Compound & System & Method & Remark & H binding energy relative to interstitial H 4.7 Å into a-InGaZnO$_{4}$, positive if bound, E$_{F}$ at the CBM of a-InGaZnO$_{4}$ [eV] \\
\hline
N on O's site with added H near the interface of amorphous Al2O3 on amorphous InGaZnO4 & 2.5 Å into the amorphous InGaZnO4 from interface 1 & DFT-r2SCAN & one site in one model; includes a wider rearrangement of the stack; not checked against measurements & 0.43 \\